Calculated properties

Calculations on SmIr2Ge2 (samarium iridium germanide) (space group P4/nmm) with r2SCAN yield a phonon-limited resistivity at 300 K of 49.0 μΩ cm.
Calculations on ordered Mg0.5Zn0.5S (space group Pmn2_1) with r2SCAN yield an elastic constant (C44) of 23.6 GPa, an elastic constant (C55) of 24.1 GPa and an elastic constant (C66) of 24.2 GPa.
Calculations on GaAlO3 (gallium aluminum oxide) (space group R32) with r2SCAN (remark: signs depend on the cell's orientation) yield a second-harmonic coefficient (d11) of -0.42 pm/V.
Calculations on holes in TeF4 (tellurium tetrafluoride) (space group P2_12_12_1) with HSE06 with spin–orbit coupling yield a Seebeck coefficient at 600 K (doping 1e+18 per cm³) of 732 μV/K, a Seebeck coefficient at 600 K (doping 1e+19 per cm³) of 534 μV/K, a Seebeck coefficient at 600 K (doping 1e+20 per cm³) of 337 μV/K and a Seebeck coefficient at 600 K (doping 1e+21 per cm³) of 152 μV/K.